Simulation summary

TiNb3B4 (space group Pmm2) / PBEsol / density of states within about 0.4 eV of the Fermi level: 0.293 states/eV per atom